DFT results

Crystal	Symmetry	System	Functional	Remark	Result
Au4GaSnSb2	I4/mmm	(100) facet, d_slab = 14.0 Å	HISS	-	theoretical band-gap energy 0.00 eV
YFePdSi2	I-4m2	neutral Fe interstitial, 25-atom cell	HSE06	-	DOS within ~0.4 eV of EF 0.280 states/eV per atom
GaAl2AsSb2	Cm	-	N12	-	harmonic average of the effective mass of holes over crystal directions 0.151 mₑ; Voigt–Reuss–Hill shear modulus 35.16 GPa; modulus of elasticity (Hill average) 88.03 GPa; ν (Hill average) 0.252; empirically predicted hardness HV 5.309 GPa
HfCuGe2	P4/nmm	(101) facet, d_slab = 10.4 Å	HSE06	-	WF 4.90 eV
LuCuAs2	P4/nmm	(100) facet, d_slab = 7.6 Å	PBEsol	-	WF 4.22 eV
ordered GeS0.125Se0.625Te0.25	Pm	gallium-for-germanium substitution (site 6 of 8), 1 in every 16 substituted	SCAN	doubtful: it includes the strain energy of another functional's geometry	energy of substitution 0.23 eV
Sc4TiAl3	P4/mmm	hafnium-for-scandium substitution, 1 in every 16 substituted	HSE06	-	energy of substitution 0.21 eV
Rb4NiO4	C2/m	-	MACE-MPA-0 (machine-learned potential)	-	volume 22.4 Å³/atom